Calculated properties

We ran r²SCAN+rVV10 on Ba$_{5}$LaS$_{6}$ (C2/m) and found that its ΔH$_{f}$ is -2.43 eV per atom. We ran r2SCAN meta-GGA on Zr$_{2}$CoZn$_{16}$ (R3m) and found that its ΔH$_{f}$ is -0.17 eV per atom. When La$_{3}$CuN (Pnma) is calculated with r2SCAN meta-GGA, the ΔH$_{f}$ is -0.70 eV per atom. When PbYGaCl6 (P42nm) is calculated with r²SCAN+rVV10, the ΔH$_{f}$ is -1.81 eV per atom. We ran r²SCAN+rVV10 on Bi$_{3}$Te$_{2}$S$_{2}$ (C2/m) and found that its ΔH$_{f}$ is -0.20 eV per atom. When Pd5Ag (Cmmm) is calculated with r2SCAN meta-GGA, the ΔH$_{f}$ is -0.01 eV per atom. We ran r2SCAN meta-GGA on HfTiNbAu (P4mm) and found that its ΔH$_{f}$ is -0.28 eV per atom. We ran r2SCAN meta-GGA on CaMg6In6 (Immm) and found that its ΔH$_{f}$ is -0.20 eV per atom. When RbLaCuO$_{3}$ (C2/m) is calculated with r2SCAN meta-GGA, the ΔH$_{f}$ is -2.19 eV per atom. When BaPo (Fm-3m) is calculated with r²SCAN+rVV10, the ΔH$_{f}$ is -1.86 eV per atom. We ran r²SCAN+rVV10 on TlPbErCl$_{6}$ (P$\bar{3}$1c) and found that its ΔH$_{f}$ is -1.93 eV per atom. When SrLa$_{2}$In$_{2}$ (P4/mbm) is calculated with r2SCAN meta-GGA, the ΔH$_{f}$ is -0.51 eV per atom. We ran r2SCAN meta-GGA on Mg$_{2}$Pd$_{8}$As (Immm) and found that its ΔH$_{f}$ is -0.45 eV per atom. When BaMgCu (I4/mmm) is calculated with r2SCAN meta-GGA, the ΔH$_{f}$ is 0.00 eV per atom. When BiCuTe$_{2}$ (P2/m) is calculated with r²SCAN+rVV10, the ΔH$_{f}$ is -0.11 eV per atom. As measured, BiCuTe2 (phase not stated) has a formation enthalpy of -61.3 kJ/mol (298 K, EMF). When InCr2VO6 (R3) is calculated with r²SCAN+U, the ΔH$_{f}$ is -2.26 eV per atom. When CaRhGe$_{2}$ (Immm) is calculated with r2SCAN meta-GGA, the ΔH$_{f}$ is -0.68 eV per atom. We ran r2SCAN meta-GGA on Zn<sub>2</sub>Au<sub>2</sub>MgLa (P-3m1, No. 164) and found that its ΔH$_{f}$ is -0.61 eV per atom. We ran r2SCAN meta-GGA on Li$_{2}$PbHgF$_{8}$ (C2/m) and found that its ΔH$_{f}$ is -2.32 eV per atom. We ran r2SCAN meta-GGA on HgScNpO$_{6}$ (P312) and found that its ΔH$_{f}$ is -2.40 eV per atom. We ran r²SCAN+rVV10 on C13H16O2 (C2) and found that its ΔH$_{f}$ is -0.19 eV per atom. When RbCePdTe$_{3}$ (P2$_{1}$/m) is calculated with r²SCAN+rVV10, the ΔH$_{f}$ is -1.11 eV per atom. When InHfIrO$_{6}$ (P4$_{2}$nm) is calculated with r2SCAN meta-GGA, the ΔH$_{f}$ is -2.03 eV per atom. We ran r2SCAN meta-GGA on TaNbVRu (P4mm) and found that its ΔH$_{f}$ is -0.30 eV per atom. We ran r2SCAN meta-GGA on Y$_{3}$Ru$_{2}$Sn$_{7}$ (Cmmm) and found that its ΔH$_{f}$ is -0.46 eV per atom. We ran r2SCAN meta-GGA on VCr3Ir4 (I4/mmm) and found that its ΔH$_{f}$ is -0.33 eV per atom. We ran r²SCAN+rVV10 on Na$_{3}$TaSe$_{2}$S$_{2}$ (Fmm2) and found that its ΔH$_{f}$ is -1.23 eV per atom. When Tl$_{2}$Zn$_{2}$Si$_{8}$O$_{19}$ (C2) is calculated with r2SCAN meta-GGA, the ΔH$_{f}$ is -2.64 eV per atom. When SrZn$_{2}$AlGe (Imm2) is calculated with r2SCAN meta-GGA, the ΔH$_{f}$ is -0.41 eV per atom. When CuCdCl$_{4}$·4H$_{2}$O (P$\bar{1}$) is calculated with r²SCAN+rVV10, the ΔH$_{f}$ is -1.10 eV per atom. We ran r2SCAN meta-GGA on PdPt$_{7}$Si$_{2}$ (I4/mmm) and found that its ΔH$_{f}$ is -0.49 eV per atom. When Tl$_{2}$MoF$_{6}$ (P$\bar{3}$m1) is calculated with r²SCAN+U, the ΔH$_{f}$ is -2.46 eV per atom.